Computed values

Cu3SiO4 (space group I-42m), (112) surface, ending in O over Cu3Si; DFT-r2SCAN; E_vac − E_F 7.67 eV
Mn4GaAl3 (space group Pmmm), (001) surface, ending in MnAl over MnAl and MnAl; DFT-r2SCAN; E_vac − E_F 4.56 eV
Al₂Ho₃(001) surface (space group P4₂/mnm, no. 136), terminated by 2 Ho over Al; DFT-r2SCAN; E_vac − E_F 2.90 eV
Ba2Bi (space group I4/mmm), (101) surface, ending in half a plane of Ba over Ba and Bi; r²SCAN+rVV10; E_vac − E_F 2.27 eV
TaN (space group P-62m), (11-20) surface, ending in 2 N over N; DFT-r2SCAN; E_vac − E_F 5.76 eV [experiment: TaN (phase not stated): work function 4.3 eV (film, approximate, gate metal)]
CaNi12B6 (space group R-3m), (02-21) surface, ending in Ca over Ni2B; DFT-r2SCAN; E_vac − E_F 3.69 eV
Sn₂CoFe(001) surface (space group P2/m, no. 10), terminated by a half layer of CoSn over Sn and 2 Fe; DFT-r2SCAN; E_vac − E_F 4.34 eV
GaTaTiC(101̄1) surface (space group P6₃mc, no. 186), terminated by a half layer of C over Ga and Ta; DFT-r2SCAN; E_vac − E_F 4.51 eV
Chevrel-phase Mo₆TlS₈(101̄1) surface, terminated by S over Mo; DFT-r2SCAN; E_vac − E_F 5.32 eV
B2 ScMg (space group Pm-3m), (111) surface, ending in half a plane of Mg over Sc; DFT-r2SCAN; E_vac − E_F 3.21 eV
TiGe₂(001) surface (space group Cmcm, no. 63), terminated by a half layer of TiGe₂ over TiGe₂; DFT-r2SCAN; E_vac − E_F 4.50 eV
Y2Ir3Si5 (space group Ibam), (010) surface, ending in Si over Ir; DFT-r2SCAN; E_vac − E_F 4.00 eV
Pt₇Ca₁₀Si₃(101̄1) surface (space group P6₃/mcm, no. 193), terminated by CaPt over Ca, PtSi, Pt, Ca and Ca; DFT-r2SCAN; E_vac − E_F 3.18 eV
Pd₂PrSi₂(001) surface (space group I4/mmm, no. 139), terminated by a half layer of Pr over Si; DFT-r2SCAN; E_vac − E_F 2.46 eV
Hf₅Si₃(101̄0) surface (space group P6₃/mcm, no. 193), terminated by Hf over Hf and Si; DFT-r2SCAN; E_vac − E_F 3.64 eV
Y6P2Se3S (space group C2/m), (001) surface, ending in half a plane of S over Y; DFT-r2SCAN; E_vac − E_F 3.36 eV